Si(100) 2×1 with both atoms of every dimer bearing one H, etch step (*Ge)2(*GeH)SiF + HF(g) + H2O(g) → (*Ge)(*GeH)SiF2 + *GeH + H2O(g) (HF breaking the Si-Ge back bond, with H2O as the proton's relay; Ge in place of three of the site's Si neighbours), simulation cell with a 1.18 nm² cross-section parallel to the surface | r2SCAN+rVV10 (remark: the saddle covers only a later part of the step) | zero-point correction to the activation barrier (from the adsorbed state) -0.11 eV | zero-point correction to the transition-state energy (relative to the separated reactants) 0.08 eV